We ran r2SCAN ΔSCF on r2SCAN+rVV10 geometries on a surface Ir atom (bonded to 9 Ir, and to C of the adsorbate; 1.0 Å below the adsorbate-free surface's top heavy atom) beside intact adsorbed CF2 on O-covered Ir(111) (0.25 ML, fcc sites, 2×2) (surface coverage 0.98 nm⁻²) (remark: its lab check passed, but had no case like this; at best metastable, as a reacted form is lower) and found that its BE(Ir 4f7/2) relative to the Fermi edge with single-line experimental calibration is 60.95 eV, its ΔEB(Ir 4f7/2) relative to the substrate line is 0.14 eV, its initial-state contribution to the Ir 4f7/2 core-level shift relative to the substrate peak is -0.24 eV and its final-state component of the Ir 4f7/2 CLS (referenced to the substrate line) is 0.38 eV.